Computed values

Ca2Ni4AgSb3 in P-4m2 by MS1 → DOS near EF (about ±0.2 eV) 0.508 states/eV per atom